Calculated properties

| Crystal | Space group | System | Functional | Remark | Result |
|---|---|---|---|---|---|
| the gas-phase abstraction MoO2F2 + SiH3 → MoO2F + SiH3F | - | - | r2SCAN-D4//ωB97X-D3(BJ) | the same calculation in ωB97M-V missed its lab check on transition metals' reaction enthalpies | ΔH_rxn at 298 K -45.3 kJ mol⁻¹ |
| IrAl(110) slab with one Ag atom substituted at the Ir site 2.3 Å below its Al/Ir-terminated surface | - | - | rev-vdW-DF2 | - | h_Ag above the clean-surface top atomic plane -2.22 Å; off-centre displacement of the silver atom 0.13 Å; distance from the silver atom to its nearest aluminum neighbor 2.66 Å; distance from the silver atom to its nearest iridium neighbor 2.92 Å; Bader charge on Ag -0.68 e; largest host-lattice atomic displacement u_max 0.20 Å |
| an isolated pair of neutral Sb and Hf atoms | - | lowest electronic state found, spin-unrestricted | scalar-relativistic LDA | unlike r2SCAN's | number of unpaired electrons (nα − nβ) at r = 1.4 Å 1 |
| gaseous Fe(OH)(Me-amd)⁻ | - | quartet, rearranged, anion of: (N,N'-dimethylacetamidinato)(hydroxo)iron | ωB97X-D3(BJ) | - | charge on the Fe atom from Hirshfeld population analysis (HPA) -0.03 e; Fe Hirshfeld spin population 2.93 |
| HCOO adsorbed on Mo(110) precovered with 2.3 (Cp) per nm² | - | 1.75 nm² cell | optB88-vdW//rev-vdW-DF2 | the same calculation in rev-vdW-DF2 missed its lab check on clean surfaces | formation energy (gas-phase references: H₂O, CH₄, H₂) -0.37 eV |
| beta-Si₃N₄ | P6₃/m, hexagonal | O on the N site, charge -2, spin 1/2, on the N site with 3 Si at a mean 1.74 Å, about C1 symmetry, nucleus: Si with 4 N at 1.73 to 1.74 Å, 3.1 Å from the atom with the most spin | r2SCAN on HSE06 geometries | this charge is never the stable one | Voronoi spin population of the atom 0.017 electrons |
| W | Im3̄m, cubic | [001]-oriented step edge on the (110) face, unreconstructed, monatomic height | LDA on rescaled PBEsol geometries | the same calculation in r2SCAN+rVV10 missed its lab check | step energy anisotropy β(this step)/β(step ∥ [11̄1]) 1.41; step formation energy β per unit length extrapolated to infinite terrace width from 4.5–13.4 Å wide terraces 302.1 meV/Å |
| gaseous CClBrI2 | - | name: bromochlorodiiodomethane | binary-encounter-Bethe (BEB) theory on Hartree-Fock orbitals with an ωB97M-V threshold | not checked against measurements | σ_ion (total, electron impact, 10 eV) 0.147 Å²; σ_ion (total, electron impact, 12 eV) 1.38 Å²; σ_ion (total, electron impact, 15 eV) 4.42 Å²; σ_ion (total, electron impact, 20 eV) 9.03 Å²; σ_ion (total, electron impact, 30 eV) 14.6 Å²; σ_ion (total, electron impact, 50 eV) 18.2 Å² |
| Se(SiMe3)2 adsorbed on hydroxylated α-Al2O3(0001), with 15.3 bridging OH per nm² | - | coverage 0.73 per nm², intact | rev-vdW-DF2//r2SCAN+rVV10 | not checked against measurements | E_slab+ads − E_slab − E_ads,free -0.80 eV |
| layer of CH₂CHCH₂ adsorbed on the nickel/silicon-terminated (010) face of NiSi (indexed with b < a < c) | - | slab cell with a surface area of 1.16 nm² | RPBE//rev-vdW-DF2 | not checked against measurements; the surface itself rearranges | average formation energy per adsorbate at a coverage of 1.7 nm⁻², relative to gas-phase CH₄ and H₂ 2.73 eV |
| the gas-phase reaction TiBr(NMe2)3 → TiBr(NMe2)2 + NMe2 | - | - | ωB97M(2)//PBE0-D3(BJ) | not checked against measurements | bond dissociation enthalpy at 298 K 348.4 kJ mol⁻¹ |
| Ge–H bond cleavage by F⁻ in the germanium cluster model GeH(GeH₃)₂–H in aqueous solution | - | 3 extra explicit H2O, [etchant] = 1 M, direct route, no adduct | r2SCAN-D4/SMD//B3LYP-D4 | this method missed its lab check | G(reactant complex) − G(separated reactants) at 25 °C 32.9 kJ mol⁻¹; ΔGTS relative to the free reactants at 25 °C (Ge–F formed, Ge–H broken, H transferred) 156.0 kJ mol⁻¹; relative Gibbs energy of the post-reaction complex (25 °C, separated reactants as zero) 53.9 kJ mol⁻¹ |